Crystal	Space group	Theory	Average nearest-neighbor distance around Ir (CN = 8) [Å]
La₈IrRuZn₆	Cmmm	r2SCAN	3.155